Computed values

| formula | space group | system | theory | remark | surface energy γ [J m-2] |
|---|---|---|---|---|---|
| tetragonal YZrRu₂ | P4/mmm | (112) facet | DFT-PBEsol | - | 2.12 |
| monoclinic Li₃Nd₂(BO₃)₃ | P2₁/c | (10-1) facet | DFT-r2SCAN | - | 1.03 |
| HfPd7P2 | I4/mmm | (116) surface | DFT-r2SCAN | - | 1.29 |
| hexagonal Y₄SnN₃ | P6₃/mmc | (10-12) facet | r²SCAN+rVV10 | - | 1.66 |
| triclinic Ag₇CuGa₈Se₈S₈ | P1 | (2-10) facet | DFT-r2SCAN | - | 0.40 |
| cubic Ru₂FeSi | Fm-3m | (110) facet | DFT-r2SCAN | - | 2.49 |
| orthorhombic Cs₂AgTaSe₄ | Fddd | (012) facet | DFT-r2SCAN | - | 0.17 |
| rhombohedral NaCeS₂ | R-3m | (10-17) facet | DFT-r2SCAN | - | 0.50 |
| monoclinic Cu₂HgSiTe₂Se₂ | C2 | (100) facet | DFT-r2SCAN | may be polar | 0.58 |
| tetragonal Ti₂Al | I4/mcm | (310) facet | DFT-r2SCAN | - | 1.61 |
| rhombohedral La₃Pd₄ | R-3 | (02-21) facet | DFT-r2SCAN | - | 1.04 |
| tetragonal GaPb₂Sb | I-42d | (101) facet | r²SCAN+rVV10 | perhaps lowered by a distortion | 0.52 |
| monoclinic BiAsTe₃ | P2₁/m | (100) facet | r²SCAN+rVV10 | - | 0.30 |
| Ba2Rh2In | C2/c | (11-2) surface | r²SCAN+rVV10 | - | 0.82 |
| monoclinic Sb₂O₅ | C2/c | (331) facet | DFT-r2SCAN | - | 1.14 |
| monoclinic Rb₂Nb₃Cl₉ | C2/m | (010) facet | DFT-r2SCAN | - | 0.11 |